DFT results

| Compound | Case | Theory | Remark | Result |
|---|---|---|---|---|
| amorphous HfO2 with 6.7×10¹⁴ OH/cm² | reaction O-H* + Hf(NMe2)4 → O-Hf(NMe2)3* + HNMe2 (Hf(NMe2)4 = tetrakis(dimethylamido)hafnium) at a full inhibitor layer of benzotriazole (bound by benzotriazole + OH* → C6H4N3* + H2O; 4.2 per nm²), less one molecule per cell,, 1.19 nm² cell, gas at 10 Pa | transition-state theory on optB88-vdW//r2SCAN+rVV10 | not checked against measurements; a lower path may exist; a surface atom is drawn up, over an unknown barrier; an unconfirmed saddle; one patch of a glass that a learned potential made; with estimated vibrations | log10 of the net rate per site in s⁻¹, ignoring competing reactions (150 °C) -20.2; log10 of the net rate per site in s⁻¹, ignoring competing reactions (250 °C) -17.4; log10 of the net rate per site in s⁻¹, ignoring competing reactions (350 °C) -15.4 |
| bare Cu(110) surface | reaction Ru(EtCp)2 → C14H17Ru* + H* (by C-H scission; Ru(EtCp)2 = bis(ethylcyclopentadienyl)ruthenium), 1.08 nm² cell, gas at 10 Pa | transition-state theory on optB88-vdW//r2SCAN+rVV10 | r2SCAN+rVV10 missed its lab check on sticking probabilities; crowded by its periodic images | Arrhenius activation energy of the reaction from the adsorbed state (250 °C) 0.84 eV; log10 of the rate constant of the reaction from the adsorbed state in s⁻¹ (250 °C) 4.3 |
| non-crystalline RuO2 skin on Ru(0001) carrying 3.8 OH groups per nm² (native oxide of ruthenium, modelled) | reaction Mo(NtBu)2(NMe2)2 → C12H29MoN4* + H* (by C-H scission; Mo(NtBu)2(NMe2)2 = bis(tert-butylimido)bis(dimethylamido)molybdenum), 1.57 nm² cell | optB88-vdW//r2SCAN+rVV10 | r2SCAN+rVV10 missed its lab check on barriers; its electronic state is in doubt; one patch of a glass that a learned potential made | transition-state energy (relative to the separated reactants) -2.04 eV |
| bare Ru(0001) surface | reaction Ru(EtCp)2 → C14H17Ru* + H* (by C-H scission; Ru(EtCp)2 = bis(ethylcyclopentadienyl)ruthenium) at a full inhibitor layer of butyl(dimethylamino)dimethylsilane (bound by SiMe2(nBu)(NMe2) → SiC8H20N* + ½ H2; 1.9 per nm²), less one molecule per cell,, 1.57 nm² cell, gas at 10 Pa | transition-state theory on r2SCAN+rVV10 | not checked against measurements; an unconfirmed saddle; the inhibitors move aside, over an unknown barrier; with estimated vibrations | log10 of the net rate per site in s⁻¹, ignoring competing reactions (150 °C) 3.5; log10 of the net rate per site in s⁻¹, ignoring competing reactions (250 °C) 2.8; log10 of the net rate per site in s⁻¹, ignoring competing reactions (350 °C) 2.1 |
| amorphous SiO2 with 4.1×10¹⁴ OH/cm² | reaction O-[C6H15Si]* + Ru(EtCp)2 → O-Ru(EtCp)* + [C6H15Si]EtCp (Ru(EtCp)2 = bis(ethylcyclopentadienyl)ruthenium) at a full inhibitor layer of (tert-butyl)(dimethylamino)dimethylsilane (bound by SiMe2(tBu)(NMe2) + H* → SiC6H15* + C2H7N; 2.1 per nm²), 1.45 nm² cell, gas at 10 Pa | transition-state theory on r2SCAN+rVV10 | not checked against measurements; from a constrained structure, not a true saddle; one patch of a glass that a learned potential made; the final products' energy is unknown; the slab has a lower form; with estimated vibrations | log10 of the net rate per site in s⁻¹, ignoring competing reactions (150 °C) -68.1; log10 of the net rate per site in s⁻¹, ignoring competing reactions (250 °C) -55.7; log10 of the net rate per site in s⁻¹, ignoring competing reactions (350 °C) -47.3 |
| bare Mo(110) surface | MoCl5 adsorbed on a full inhibitor layer of benzenethiol (bound by PhSH → C6H5S* + ½ H2; 2.0 per nm²), 1.54 nm² cell, gas at 10 Pa | transition-state theory on r2SCAN+rVV10 | not checked against measurements; with estimated vibrations | log10 of the equilibrium fractional coverage by the intact molecule, ignoring reactions (400 °C) 0.0 |
| clean (100)-oriented TiN surface | reaction [C6H5O3P]H* + MoCl5 → [C6H5O3P]MoCl4* + HCl at a full inhibitor layer of phenylphosphonic acid (bound by PhPO3H2 → PC6H6O3* + ½ H2; 4.5 per nm²), 1.78 nm² cell, gas at 10 Pa | transition-state theory on optB88-vdW//r2SCAN+rVV10 | not checked against measurements; each molecule is taken to wait as the bound ion; from a constrained structure, not a true saddle; the adsorbed precursor is ionized, so this holds only at about one per cell; with estimated vibrations | log10 of the rate constant of the reaction from the adsorbed state in s⁻¹ (400 °C) -15.5 |
| amorphous Al2O3 with 7.2 OH per nm² | reaction O-H* + MoCl5 → O-MoCl4* + HCl at a full inhibitor layer of phenylphosphonic acid (bound by PhPO3H2 + OH* → PC6H6O3* + H2O; 3.6 per nm²), less one molecule per cell,, 1.11 nm² cell, gas at 10 Pa | transition-state theory on HSE06-D3(BJ)//r2SCAN+rVV10 | not checked against measurements; one patch of a glass that a learned potential made; the slab has a lower form; with estimated vibrations | Arrhenius activation energy of the reaction from the adsorbed state (400 °C) 1.36 eV; log10 of the rate constant of the reaction from the adsorbed state in s⁻¹ (400 °C) 3.0; log10 of the reverse rate constant in s⁻¹ (400 °C) 11.4; log10 of the reaction probability per collision (400 °C) -6.8 |
| hydroxylated rutile SnO2(110) with terminal and bridging OH at 4.7 and 4.7 per nm² respectively | reaction O-H* + MoCl5 → O-MoCl4* + HCl at a full inhibitor layer of (dimethylamino)trimethylsilane (bound by SiMe3(NMe2) + H* → SiC3H9* + C2H7N; 2.3 per nm²), less one molecule per cell,, 1.29 nm² cell | optB88-vdW//r2SCAN+rVV10 | not checked against measurements; sensitive to the slab's thickness | transition-state energy (relative to the separated reactants) -0.59 eV; activation barrier (from the adsorbed state) 0.86 eV; shift of the transition-state energy by the inhibitor (inhibited less uninhibited surface, each at its best site) 0.56 eV; reaction energy (from the separated reactants to the adsorbed products) -1.43 eV; reaction energy (from the separated reactants to the separated products) -1.16 eV |
| amorphous MoO3 with 4.1 × 10¹⁴ OH/cm² (model of Mo native oxide) | bis(ethylcyclopentadienyl)ruthenium adsorbed on a full inhibitor layer of butanethiol (bound by BuSH + OH* → C4H9S* + H2O; 4.1 per nm²), 1.46 nm² cell | transition-state theory on r2SCAN+rVV10 | not checked against measurements; one patch of a glass that a learned potential made; with estimated vibrations | Arrhenius activation energy of molecular desorption (250 °C) 0.80 eV; log10 of the prefactor of molecular desorption in s⁻¹ (250 °C) 18.2; log10 of the rate constant of molecular desorption in s⁻¹ (150 °C) 8.7; log10 of the rate constant of molecular desorption in s⁻¹ (250 °C) 10.5; log10 of the rate constant of molecular desorption in s⁻¹ (350 °C) 11.8 |
| bare Ir(111) | bis(ethylcyclopentadienyl)ruthenium adsorbed, 1.02 nm² cell | transition-state theory on optB88-vdW//r2SCAN+rVV10 | not checked against measurements; crowded by its periodic images; the adsorbed molecule has a nearly broken bond | Arrhenius activation energy of molecular desorption (250 °C) 2.49 eV; log10 of the rate constant of molecular desorption in s⁻¹ (150 °C) -10.2; log10 of the rate constant of molecular desorption in s⁻¹ (250 °C) -4.5; log10 of the rate constant of molecular desorption in s⁻¹ (350 °C) -0.7; log10 of the rate constant of molecular desorption in s⁻¹ (450 °C) 2.0 |
| bare W(110) surface | reaction HfCl4 → HfCl3* + Cl* at a full inhibitor layer of aniline (bound by aniline → C6H6N* + ½ H2; 2.7 per nm²), 1.48 nm² cell | optB88-vdW//r2SCAN+rVV10 | not checked against measurements; from a constrained structure, not a true saddle; the top may be a constrained point on the way into the layer | transition-state energy (relative to the separated reactants) -0.63 eV; shift of the transition-state energy by the inhibitor (inhibited less uninhibited surface, each at its best site) 1.81 eV |
| bare Pt(111) surface | reaction Ru(acac)2(CO)2 → C12H13O6Ru* + H* (by C-H scission; Ru(acac)2(CO)2 = bis(acetylacetonato)dicarbonylruthenium), 1.67 nm² cell | r2SCAN+rVV10 | - | C-H distance at the transition state (a bond that the reaction breaks) 1.40 Å; lower bound on the transition state's imaginary frequency 851 cm-1; zero-point correction to the transition-state energy (relative to the separated reactants) -0.22 eV |
| a-Si3N4 surface at coverages of 4.3 nm⁻² for F and 4.3 nm⁻² for NH | reaction F* + Hf(NEtMe)4 → NEtMe* + HfF(NEtMe)3 (Hf(NEtMe)4 = tetrakis(ethylmethylamido)hafnium), 1.16 nm² cell, gas at 10 Pa | transition-state theory on ωB97M-V//r2SCAN+rVV10 | r2SCAN+rVV10 missed its lab check on sticking probabilities; crowded by its periodic images; its edge-sharing tetrahedra may be unusually reactive; one patch of a glass that a learned potential made; the slab has a lower form; with estimated vibrations | log10 of the rate constant of the reaction from the adsorbed state in s⁻¹ (250 °C) 3.3 |
| NH2/H-terminated Si(100)-(2×1) (one of each per dimer, all NH2 on the same side of the dimer row) | MoO2Cl2 adsorbed, 1.18 nm² cell, gas at 10 Pa | transition-state theory on r2SCAN+rVV10 | not checked against measurements | log10 of the equilibrium fractional coverage by the intact molecule, ignoring reactions (250 °C) -4.1 |
| bare (010) surface plane of NiSi (Pnma indexing, shortest cell edge along b) | reaction Hf(NMe2)4 → C8H23HfN4* + H* (by C-H scission; Hf(NMe2)4 = tetrakis(dimethylamido)hafnium) at a full inhibitor layer of butanethiol (bound by BuSH → C4H9S* + H*; 4.4 per nm²), 1.13 nm² cell, gas at 10 Pa | transition-state theory on r2SCAN+rVV10 | not checked against measurements; crowded by its periodic images; the slab has a lower form; with estimated vibrations | Arrhenius activation energy of the reaction from the adsorbed state (250 °C) 2.58 eV; log10 of the prefactor of the reaction from the adsorbed state in s⁻¹ (250 °C) 7.0; log10 of the rate constant of the reaction from the adsorbed state in s⁻¹ (250 °C) -17.8 |